Computed values

LDA (VWN) run on Co₃Pt₂Ni₃ intermetallic (space group P4̄m2, no. 115) finished: total magnetic moment per atom = 0.92 Bohr magnetons per atom